transition-state theory on optB88-vdW//r2SCAN+rVV10 (no better than guessing on published processes) gives the initial uptake of (2,4-dimethylpentadienyl)(ethylcyclopentadienyl)ruthenium after the inhibitor (dimethylamino)trimethylsilane (100 Pa; a layer with a one-molecule gap in each cell wherever it stays) on bare TiN(100) versus amorphous SiO2 with 4.1 OH per nm² (precursor gas at 10 Pa) (remark: r2SCAN+rVV10 missed its lab check on sticking probabilities; first steps on ideal surfaces, not a film's selectivity; one patch of a glass that a learned potential made; the limits are for a further step that takes 1 s or no time; the slab has a lower form; this approach missed its lab check on selectivity; uptake on SiO2 is rough; uptake on TiN(100) may be too high) a lower limit of log10 of the uptake rate on TiN(100) over that on SiO2 (250 °C) of 6.7 and a upper limit of log10 of the uptake rate on TiN(100) over that on SiO2 (250 °C) of 8.5.